Relaxed structures from a DFT study of the N-terminated rock-salt TaN(111) / C54 TiSi2(001) junction

They can include metastable forms and reference structures, such as a clean host or a free molecule. Learned potentials proposed many of the starting structures, and made any amorphous part.

The stack (N28Si28Ta28Ti14), relaxed in r2SCAN under constraints:
98
Lattice="8.2451 0 0 -4.141 7.1297 0 0 0 33" pbc="T T F"
Ta 1.765 0.355 6.5
Ta 7.063 1.373 6.5
Ta 4.116 2.392 6.5
Ta 1.168 3.411 6.5
Ta -1.779 4.429 6.5
Ta 3.519 5.448 6.5
Ta 0.572 6.466 6.5
N 3.531 0.693 7.766
N 0.584 1.711 7.766
N 5.882 2.73 7.766
N 2.934 3.748 7.766
N -0.013 4.767 7.766
N -2.96 5.785 7.766
N 2.338 6.804 7.766
Ta -0.001 0.012 9.032
Ta 5.297 1.03 9.032
Ta 2.35 2.049 9.032
Ta -0.597 3.067 9.032
Ta 4.7 4.086 9.032
Ta 1.753 5.104 9.032
Ta -1.194 6.123 9.032
N 1.765 0.349 10.299
N 7.063 1.368 10.299
N 4.116 2.386 10.299
N 1.169 3.405 10.299
N -1.779 4.423 10.299
N 3.519 5.442 10.299
N 0.572 6.46 10.299
Ta 3.531 0.687 11.565
Ta 0.584 1.705 11.565
Ta 5.882 2.724 11.565
Ta 2.935 3.742 11.565
Ta -0.013 4.761 11.565
Ta -2.96 5.779 11.565
Ta 2.338 6.798 11.565
N 0 0.006 12.831
N 5.298 1.024 12.831
N 2.35 2.043 12.831
N -0.597 3.061 12.831
N 4.701 4.08 12.831
N 1.753 5.098 12.831
N -1.194 6.117 12.831
Ta 1.181 3.381 14.034
Ta 0.547 6.451 14.05
Ta 1.793 0.337 14.137
Ta 4.072 2.421 14.083
Ta -1.762 4.458 14.071
Ta 3.547 5.413 14.111
Ta 7.253 1.34 14.246
N 5.92 2.716 15.217
N 2.316 6.815 15.167
N 3.555 0.695 15.327
N 2.935 3.796 15.279
N -0.004 4.696 15.259
N -2.908 5.786 15.284
N 0.632 1.705 15.359
Ti 2.278 2.289 16.451
Ti 2.216 5.304 16.568
Si 4.31 0.474 16.929
Si 5.471 2.661 16.911
Si 4.647 5.765 16.929
Si 0.075 4.13 16.963
Ti 0.266 1.349 18.727
Si 1.76 3.683 18.72
Si 2.916 1.208 18.752
Si 5.901 1.214 18.823
Si -1.278 3.745 18.785
Ti 4.366 3.802 18.775
Ti 0.283 6.025 18.835
Si -2.38 6.109 18.837
Si 2.968 6.18 18.841
Si 1.652 1.349 20.908
Ti 4.4 1.333 20.876
Si 7.143 1.309 20.937
Ti 0.266 3.686 20.859
Si 2.992 3.685 20.923
Si 5.761 3.733 20.945
Si 1.672 6.093 20.942
Ti 4.387 6.076 20.927
Si -1.121 6.014 20.963
Ti 2.345 0.139 23.072
Si 5.076 0.108 23.072
Si 7.859 0.169 23.072
Si 0.947 2.485 23.072
Si 3.73 2.546 23.072
Ti 6.461 2.515 23.072
Si -0.399 4.922 23.072
Ti 2.332 4.892 23.072
Si 5.063 4.862 23.072
Si 0.953 0.108 25.204
Ti 6.467 0.139 25.204
Si 3.736 0.169 25.204
Si -0.392 2.546 25.204
Ti 2.339 2.515 25.204
Si 5.069 2.485 25.204
Ti -1.79 4.892 25.204
Si 0.941 4.862 25.204
Si 3.724 4.922 25.204

The stack (N28Si28Ta28Ti14), relaxed in r2SCAN under constraints:
98
Lattice="8.2451 0 0 -4.141 7.1297 0 0 0 33" pbc="T T F"
Ta 1.765 0.355 6.5
Ta 7.063 1.373 6.5
Ta 4.116 2.392 6.5
Ta 1.168 3.411 6.5
Ta -1.779 4.429 6.5
Ta 3.519 5.448 6.5
Ta 0.572 6.466 6.5
N 3.531 0.693 7.766
N 0.584 1.711 7.766
N 5.882 2.73 7.766
N 2.934 3.748 7.766
N -0.013 4.767 7.766
N -2.96 5.785 7.766
N 2.338 6.804 7.766
Ta -0.001 0.012 9.032
Ta 5.297 1.03 9.032
Ta 2.35 2.049 9.032
Ta -0.597 3.067 9.032
Ta 4.7 4.086 9.032
Ta 1.753 5.104 9.032
Ta -1.194 6.123 9.032
N 1.765 0.349 10.299
N 7.063 1.368 10.299
N 4.116 2.386 10.299
N 1.169 3.405 10.299
N -1.779 4.423 10.299
N 3.519 5.442 10.299
N 0.572 6.46 10.299
Ta 3.531 0.687 11.565
Ta 0.584 1.705 11.565
Ta 5.882 2.724 11.565
Ta 2.935 3.742 11.565
Ta -0.013 4.761 11.565
Ta -2.96 5.779 11.565
Ta 2.338 6.798 11.565
N 0 0.006 12.831
N 5.298 1.024 12.831
N 2.35 2.043 12.831
N -0.597 3.061 12.831
N 4.701 4.08 12.831
N 1.753 5.098 12.831
N -1.194 6.117 12.831
Ta 4.139 2.358 14.035
Ta 7.103 1.367 14.101
Ta 1.16 3.42 14.12
Ta -1.79 4.385 14.101
Ta 0.585 6.457 14.109
Ta 1.984 0.412 14.24
Ta 3.353 5.615 14.208
N -3.011 5.819 14.988
N 2.949 3.716 15.201
N 0.601 1.722 15.275
N 5.905 2.679 15.263
N 0.004 4.781 15.282
N 3.6 0.705 15.357
N 2.312 6.855 15.374
Ti 5.278 0.985 16.389
Si 3.479 3.874 16.871
Si -0.673 5.015 16.924
Si 5.828 3.426 16.951
Ti -3.122 5.876 16.962
Si 0.759 1.36 17.07
Si 4.356 2.342 18.783
Ti -1.036 2.428 18.847
Si 1.71 2.613 18.803
Ti -1.135 7.119 18.779
Si 5.786 0.005 18.876
Si 0.197 0.001 18.981
Si 0.451 4.788 18.968
Si -2.527 4.74 19.118
Ti 3.05 4.84 19.066
Si 1.681 0.046 21.01
Si 4.438 0.095 20.979
Ti 3.04 2.432 21.033
Si 5.757 2.386 21.015
Si 0.348 2.471 21.012
Ti 7.146 0.06 21.101
Ti -1.053 4.808 21.093
Si 1.648 4.758 21.138
Si 4.427 4.827 21.137
Ti 1 1.248 23.216
Si 3.731 1.217 23.216
Si 6.514 1.278 23.216
Si -0.397 3.594 23.216
Ti 5.117 3.624 23.216
Si 2.386 3.654 23.216
Si -1.743 6.031 23.216
Ti 0.988 6.001 23.216
Si 3.719 5.971 23.216
Si -0.391 1.217 25.348
Ti 5.123 1.248 25.348
Si 2.392 1.278 25.348
Ti 0.994 3.624 25.348
Si 3.725 3.594 25.348
Si -1.737 3.654 25.348
Ti -3.134 6.001 25.348
Si -0.403 5.971 25.348
Si 2.38 6.031 25.348

The stack (N28Si28Ta28Ti14), relaxed in r2SCAN under constraints:
98
Lattice="8.2451 0 0 -4.141 7.1297 0 0 0 33" pbc="T T F"
Ta 1.765 0.355 6.5
Ta 7.063 1.373 6.5
Ta 4.116 2.392 6.5
Ta 1.168 3.411 6.5
Ta -1.779 4.429 6.5
Ta 3.519 5.448 6.5
Ta 0.572 6.466 6.5
N 3.531 0.693 7.766
N 0.584 1.711 7.766
N 5.882 2.73 7.766
N 2.934 3.748 7.766
N -0.013 4.767 7.766
N -2.96 5.785 7.766
N 2.338 6.804 7.766
Ta -0.001 0.012 9.032
Ta 5.297 1.03 9.032
Ta 2.35 2.049 9.032
Ta -0.597 3.067 9.032
Ta 4.7 4.086 9.032
Ta 1.753 5.104 9.032
Ta -1.194 6.123 9.032
N 1.765 0.349 10.299
N 7.063 1.368 10.299
N 4.116 2.386 10.299
N 1.169 3.405 10.299
N -1.779 4.423 10.299
N 3.519 5.442 10.299
N 0.572 6.46 10.299
Ta 3.531 0.687 11.565
Ta 0.584 1.705 11.565
Ta 5.882 2.724 11.565
Ta 2.935 3.742 11.565
Ta -0.013 4.761 11.565
Ta -2.96 5.779 11.565
Ta 2.338 6.798 11.565
N 0 0.006 12.831
N 5.298 1.024 12.831
N 2.35 2.043 12.831
N -0.597 3.061 12.831
N 4.701 4.08 12.831
N 1.753 5.098 12.831
N -1.194 6.117 12.831
Ta 1.175 3.373 14.04
Ta -1.763 4.444 14.041
Ta 1.775 0.359 14.144
Ta 4.088 2.435 14.105
Ta 3.54 5.41 14.115
Ta 0.552 6.47 14.051
Ta 7.239 1.321 14.248
N 5.92 2.709 15.211
N 0.012 4.733 15.241
N 2.31 6.805 15.177
N 2.937 3.763 15.29
N -2.906 5.774 15.264
N 3.561 0.741 15.353
N 0.6 1.709 15.377
Ti 2.209 2.265 16.443
Ti 2.167 5.254 16.541
Si 4.63 5.622 16.89
Si 4.174 0.493 16.985
Si 6.005 2.849 16.988
Si -0.103 4.23 16.966
Si 5.802 1.236 18.745
Ti 0.174 1.382 18.722
Si 1.657 3.68 18.679
Ti 4.329 3.712 18.725
Si 2.827 1.28 18.768
Ti 0.218 6.05 18.831
Si -2.506 6.209 18.812
Si 2.928 6.168 18.814
Si -1.363 3.974 19.007
Ti 4.325 1.338 20.866
Si 7.06 1.326 20.915
Si 1.564 1.367 20.924
Ti 0.216 3.704 20.896
Si 2.933 3.7 20.899
Si -1.206 6.031 20.95
Si 1.622 6.122 20.933
Ti 4.31 6.094 20.936
Si 5.626 3.717 20.996
Ti 2.263 0.143 23.078
Si 4.994 0.113 23.078
Si 7.777 0.173 23.078
Si 0.865 2.489 23.078
Si 3.648 2.55 23.078
Ti 6.379 2.52 23.078
Si -0.48 4.926 23.078
Ti 2.251 4.896 23.078
Si 4.982 4.866 23.078
Si 0.871 0.113 25.209
Ti 6.386 0.143 25.209
Si 3.655 0.173 25.209
Si -0.474 2.55 25.209
Ti 2.257 2.52 25.209
Si 4.988 2.489 25.209
Ti -1.872 4.896 25.209
Si 0.859 4.866 25.209
Si 3.642 4.926 25.209

The stack (N28Si30Ta28Ti15), relaxed in r2SCAN under constraints:
101
Lattice="8.2451 0 0 -4.141 7.1297 0 0 0 33" pbc="T T F"
Ta 1.765 0.355 6.5
Ta 7.063 1.373 6.5
Ta 4.116 2.392 6.5
Ta 1.168 3.411 6.5
Ta -1.779 4.429 6.5
Ta 3.519 5.448 6.5
Ta 0.572 6.466 6.5
N 3.531 0.693 7.766
N 0.584 1.711 7.766
N 5.882 2.73 7.766
N 2.934 3.748 7.766
N -0.013 4.767 7.766
N -2.96 5.785 7.766
N 2.338 6.804 7.766
Ta -0.001 0.012 9.032
Ta 5.297 1.03 9.032
Ta 2.35 2.049 9.032
Ta -0.597 3.067 9.032
Ta 4.7 4.086 9.032
Ta 1.753 5.104 9.032
Ta -1.194 6.123 9.032
N 1.765 0.349 10.299
N 7.063 1.368 10.299
N 4.116 2.386 10.299
N 1.169 3.405 10.299
N -1.779 4.423 10.299
N 3.519 5.442 10.299
N 0.572 6.46 10.299
Ta 3.531 0.687 11.565
Ta 0.584 1.705 11.565
Ta 5.882 2.724 11.565
Ta 2.935 3.742 11.565
Ta -0.013 4.761 11.565
Ta -2.96 5.779 11.565
Ta 2.338 6.798 11.565
N 0 0.006 12.831
N 5.298 1.024 12.831
N 2.35 2.043 12.831
N -0.597 3.061 12.831
N 4.701 4.08 12.831
N 1.753 5.098 12.831
N -1.194 6.117 12.831
Ta 7.069 1.354 14.015
Ta 4.148 2.395 14.049
Ta 1.227 3.436 14.096
Ta 3.467 5.389 14.077
Ta 1.931 0.354 14.157
Ta 0.527 6.384 14.215
Ta -1.528 4.554 14.351
N -3.005 5.79 15.025
N 0.545 1.681 15.178
N 6.016 2.675 15.219
N 3.011 3.677 15.335
N 2.327 6.775 15.324
N 3.583 0.789 15.369
N 0.319 4.711 15.536
Ti 5.262 1.068 16.686
Si 0.35 1.094 16.908
Ti 1.342 3.398 16.951
Si 6.261 3.374 16.955
Si 3.855 3.455 17.011
Ti -2.855 5.786 17.036
Si 2.924 6.361 17.026
Si 2.73 1.074 17.078
Si -0.385 5.303 17.094
Ti -0.784 2.251 18.977
Si 4.729 2.261 19.114
Si 0.68 4.65 19.136
Ti 3.303 4.691 19.083
Ti -0.786 6.939 19.103
Si 1.844 6.994 19.093
Si 1.948 2.205 19.187
Si -2.229 4.574 19.212
Si -3.507 7.041 19.211
Si 6.066 2.195 21.212
Si 0.582 2.274 21.234
Ti 3.342 2.239 21.278
Ti -0.779 4.614 21.255
Si 1.941 4.568 21.272
Si 4.695 4.64 21.266
Si -2.178 6.969 21.266
Ti 3.292 6.996 21.263
Si 0.592 7.051 21.267
Si 4.005 1.021 23.405
Ti 1.274 1.051 23.405
Si 6.788 1.082 23.405
Si -0.123 3.398 23.405
Ti 5.391 3.428 23.405
Si 2.66 3.458 23.405
Si -1.469 5.835 23.405
Ti 1.262 5.805 23.405
Si 3.993 5.774 23.405
Si -0.117 1.021 25.537
Si 2.666 1.082 25.537
Ti 5.397 1.051 25.537
Ti 1.268 3.428 25.537
Si 3.999 3.398 25.537
Si -1.463 3.458 25.537
Ti -2.861 5.805 25.537
Si -0.13 5.774 25.537
Si 2.654 5.835 25.537

The stack (N28Si28Ta28Ti14), relaxed in r2SCAN under constraints:
98
Lattice="8.2451 0 0 -4.141 7.1297 0 0 0 33" pbc="T T F"
Ta 1.765 0.355 6.5
Ta 7.063 1.373 6.5
Ta 4.116 2.392 6.5
Ta 1.168 3.411 6.5
Ta -1.779 4.429 6.5
Ta 3.519 5.448 6.5
Ta 0.572 6.466 6.5
N 3.531 0.693 7.766
N 0.584 1.711 7.766
N 5.882 2.73 7.766
N 2.934 3.748 7.766
N -0.013 4.767 7.766
N -2.96 5.785 7.766
N 2.338 6.804 7.766
Ta -0.001 0.012 9.032
Ta 5.297 1.03 9.032
Ta 2.35 2.049 9.032
Ta -0.597 3.067 9.032
Ta 4.7 4.086 9.032
Ta 1.753 5.104 9.032
Ta -1.194 6.123 9.032
N 1.765 0.349 10.299
N 7.063 1.368 10.299
N 4.116 2.386 10.299
N 1.169 3.405 10.299
N -1.779 4.423 10.299
N 3.519 5.442 10.299
N 0.572 6.46 10.299
Ta 3.531 0.687 11.565
Ta 0.584 1.705 11.565
Ta 5.882 2.724 11.565
Ta 2.935 3.742 11.565
Ta -0.013 4.761 11.565
Ta -2.96 5.779 11.565
Ta 2.338 6.798 11.565
N 0 0.006 12.831
N 5.298 1.024 12.831
N 2.35 2.043 12.831
N -0.597 3.061 12.831
N 4.701 4.08 12.831
N 1.753 5.098 12.831
N -1.194 6.117 12.831
Ta 7.041 1.235 14.131
Ta -1.626 4.453 14.111
Ta 3.478 5.479 14.103
Ta 0.678 6.494 14.122
Ta 1.713 0.465 14.206
Ta 1.118 3.257 14.181
Ta 3.898 2.489 14.264
N 5.833 2.693 15.071
N 0.024 4.803 15.231
N 3.547 0.665 15.349
N 2.873 3.798 15.348
N -2.987 5.792 15.294
N 2.315 6.839 15.426
N 0.463 1.755 15.485
Ti 1.696 5.1 16.333
Ti 8.152 0.049 16.507
Si 5.996 2.892 16.812
Si -2.413 5.202 16.886
Si 3.709 0.256 17.13
Si 0.173 2.718 17.138
Si 3.119 5.985 18.674
Ti 5.9 1.361 18.804
Si 0.524 6.006 18.803
Si 0.393 1.216 18.924
Si 3.191 1.595 18.937
Ti 1.737 3.735 18.949
Si 4.446 3.792 18.905
Si -0.906 3.98 19.045
Ti -2.244 6.285 18.961
Si 4.53 1.349 21.016
Si 7.288 1.434 21.001
Si 4.488 6.093 21.022
Ti 1.809 6.154 21.017
Ti 1.794 1.372 21.057
Si 0.38 3.708 21.093
Si 3.192 3.815 21.079
Ti 5.89 3.769 21.076
Si -0.878 6.175 21.076
Si 2.473 0.168 23.21
Si 5.256 0.229 23.21
Ti 7.987 0.199 23.21
Si 6.59 2.545 23.21
Si 1.128 2.605 23.21
Ti 3.859 2.575 23.21
Si 2.461 4.922 23.21
Ti -0.27 4.952 23.21
Si 5.244 4.982 23.21
Si 1.134 0.229 25.342
Ti 3.865 0.199 25.342
Si 6.596 0.168 25.342
Si 2.467 2.545 25.342
Ti -0.264 2.575 25.342
Si 5.25 2.605 25.342
Si -1.662 4.922 25.342
Si 1.122 4.982 25.342
Ti 3.853 4.952 25.342

The stack (N28Si28Ta28Ti14), relaxed in r2SCAN under constraints:
98
Lattice="8.2451 0 0 -4.141 7.1297 0 0 0 33" pbc="T T F"
Ta 1.765 0.355 6.5
Ta 7.063 1.373 6.5
Ta 4.116 2.392 6.5
Ta 1.168 3.411 6.5
Ta -1.779 4.429 6.5
Ta 3.519 5.448 6.5
Ta 0.572 6.466 6.5
N 3.531 0.693 7.766
N 0.584 1.711 7.766
N 5.882 2.73 7.766
N 2.934 3.748 7.766
N -0.013 4.767 7.766
N -2.96 5.785 7.766
N 2.338 6.804 7.766
Ta -0.001 0.012 9.032
Ta 5.297 1.03 9.032
Ta 2.35 2.049 9.032
Ta -0.597 3.067 9.032
Ta 4.7 4.086 9.032
Ta 1.753 5.104 9.032
Ta -1.194 6.123 9.032
N 1.765 0.349 10.299
N 7.063 1.368 10.299
N 4.116 2.386 10.299
N 1.169 3.405 10.299
N -1.779 4.423 10.299
N 3.519 5.442 10.299
N 0.572 6.46 10.299
Ta 3.531 0.687 11.565
Ta 0.584 1.705 11.565
Ta 5.882 2.724 11.565
Ta 2.935 3.742 11.565
Ta -0.013 4.761 11.565
Ta -2.96 5.779 11.565
Ta 2.338 6.798 11.565
N 0 0.006 12.831
N 5.298 1.024 12.831
N 2.35 2.043 12.831
N -0.597 3.061 12.831
N 4.701 4.08 12.831
N 1.753 5.098 12.831
N -1.194 6.117 12.831
Ta 7.052 1.341 13.941
Ta 4.012 2.482 14.15
Ta 3.474 5.332 14.144
Ta 1.936 0.327 14.181
Ta 1.22 3.394 14.153
Ta 0.573 6.54 14.198
Ta -1.533 4.567 14.297
N 5.871 2.819 15.065
N 0.583 1.644 15.266
N -2.964 5.751 15.32
N 0.091 4.783 15.398
N 2.525 6.842 15.359
N 3.648 0.775 15.483
N 2.974 3.705 15.451
Ti 1.83 5.088 16.413
Ti 2.309 2.068 16.5
Si -0.494 0.945 16.566
Si 6.04 2.495 16.792
Si 4.712 5.651 17.041
Si 4.474 0.576 17.103
Si 1.597 3.369 18.623
Ti 4.529 3.264 18.716
Si -1 3.346 18.813
Ti 0.414 0.779 18.87
Si 2.964 0.879 18.861
Si -2.196 5.628 18.905
Si 2.996 5.633 18.858
Ti 0.385 5.755 18.906
Si 6.1 0.883 19.016
Si 3.09 3.244 20.89
Si 5.919 3.31 20.931
Ti 4.514 0.924 20.976
Si 1.765 0.96 21.019
Ti 0.405 3.287 20.971
Si -0.98 5.628 21.047
Si 1.785 5.689 21.015
Ti 4.504 5.653 20.97
Si 7.299 0.892 21.061
Si 1.071 2.076 23.142
Si 3.854 2.137 23.142
Ti 6.585 2.107 23.142
Si -0.274 4.513 23.142
Ti 2.457 4.483 23.142
Si 5.188 4.453 23.142
Si 1.059 6.829 23.142
Ti -1.672 6.86 23.142
Si 3.842 6.89 23.142
Si -0.268 2.137 25.274
Ti 2.463 2.107 25.274
Si 5.194 2.076 25.274
Ti -1.666 4.483 25.274
Si 1.065 4.453 25.274
Si 3.848 4.513 25.274
Si -3.064 6.829 25.274
Si -0.281 6.89 25.274
Ti 2.45 6.86 25.274
